compound	symmetry	case	method	remark	result
hexagonal In$_{2}$O$_{6}$SnZn	P$\bar{6}$m2, no. 187	-	PBEsol+D3(BJ)	-	energy of formation -1.54 eV per atom
PbSe$_{2}$Zn	-	two-dimensional crystal	DFT (PBE)	doubtful	electron affinity 4.89 eV